DFT results

When half-Heusler HfPtGe in F-43m is calculated with PBEsol, the elastic stiffness coefficient c44 is 82.81 GPa, the VRH Poisson's ratio is 0.324, the speed of sound (longitudinal, polycrystalline) is 4.410 km s⁻¹, the speed of sound (shear waves, polycrystal) is 2.249 km s⁻¹ and the Debye temperature from elastic wave velocities is 281.1 K.

We ran PET-OMat-S (machine-learned potential) on CeFeIrP2 in I-4m2 and found that its elastic stiffness coefficient c44 is 64.53 GPa.

We ran rev-vdW-DF2 on K2CuAsCl6 in Fm-3m and found that its elastic stiffness coefficient c44 is 14.83 GPa, its VRH Poisson's ratio is 0.323, its speed of sound (longitudinal, polycrystalline) is 4.467 km s⁻¹, its speed of sound (shear waves, polycrystal) is 2.284 km s⁻¹ and its Debye temperature from elastic wave velocities is 261.2 K.

We ran PET-OMat-S (machine-learned potential) on TaWC2 in P4/mmm (on the lattice of TaNbC2) and found that its elastic stiffness coefficient c44 is 127.9 GPa, its VRH Poisson's ratio is 0.262, its speed of sound (longitudinal, polycrystalline) is 5.803 km s⁻¹, its speed of sound (shear waves, polycrystal) is 3.298 km s⁻¹ and its Debye temperature from elastic wave velocities is 486.1 K.

We ran GFN1-xTB (tight binding) on In3Ga2P4As in R3m and found that its elastic stiffness coefficient c44 is 26.70 GPa, its VRH Poisson's ratio is 0.312, its theoretical Vickers hardness (H_v, empirical model) is 4.439 GPa, its speed of sound (longitudinal, polycrystalline) is 4.838 km s⁻¹, its speed of sound (shear waves, polycrystal) is 2.529 km s⁻¹ and its Debye temperature from elastic wave velocities is 289.4 K.

When La2Si3N4O3 in P-421m is calculated with MACE-MPA-0 (machine-learned potential), the elastic stiffness coefficient c44 is 70.74 GPa, the VRH Poisson's ratio is 0.280, the speed of sound (longitudinal, polycrystalline) is 7.350 km s⁻¹, the speed of sound (shear waves, polycrystal) is 4.061 km s⁻¹ and the Debye temperature from elastic wave velocities is 571.7 K.

When SrPbRu2O6 in P4/mmm is calculated with SevenNet-0 (machine-learned potential), the elastic stiffness coefficient c44 is 50.76 GPa, the VRH Poisson's ratio is 0.384, the speed of sound (longitudinal, polycrystalline) is 5.183 km s⁻¹, the speed of sound (shear waves, polycrystal) is 2.253 km s⁻¹ and the Debye temperature from elastic wave velocities is 324.6 K.

When MnFePdNi in P4mm is calculated with SevenNet-0 (machine-learned potential), the elastic stiffness coefficient c44 is 51.87 GPa, the VRH Poisson's ratio is 0.279, the speed of sound (longitudinal, polycrystalline) is 4.212 km s⁻¹, the speed of sound (shear waves, polycrystal) is 2.334 km s⁻¹ and the Debye temperature from elastic wave velocities is 328.8 K.

When CuAlO2 (copper aluminum oxide) in P3m1 is calculated with SevenNet-0 (machine-learned potential), the elastic stiffness coefficient c44 is 13.33 GPa.

We ran PET-OMat-S (machine-learned potential) on Rb2LiInCl6 in P4/mmm (lattice parameters set to Cs2LiInCl6 values) and found that its elastic stiffness coefficient c44 is 1.04 GPa.

When Mg6S3Se2Te in P4/mmm is calculated with SevenNet-l3i5 (machine-learned potential), the elastic stiffness coefficient c44 is 36.79 GPa.

We ran PET-OMat-S (machine-learned potential) on θ-Ga2Cu and found that its elastic stiffness coefficient c44 is 19.06 GPa.